[HSE06] V_O with 2 N substituting for 2 adjacent O, near the amorphous Al₂O₃/amorphous InGaZn₄O₇ interface, 0.2 Å into the a-Al₂O₃ from interface 1 (remark: one site in one model; one charge is only metastable; includes a wider rearrangement of the stack; this method missed its lab check): transition level above valence band of amorphous InGaZn4O7 (0/-1) = 3.49 eV
[TASK] an O vacancy near the interface of amorphous HfO2 on amorphous InGaZn4O7, 2.7 Å into the amorphous InGaZn4O7 from interface 1, at a site bonded to 1 Ga + 3 Zn (remark: one site in one model; the glass itself may hold the carrier; includes a wider rearrangement of the stack; not converged with the cell's size; a lower structure may be missing; the same calculation in HSE06 missed its lab check): transition level above valence band of amorphous InGaZn4O7 (+2/0) = 2.14 eV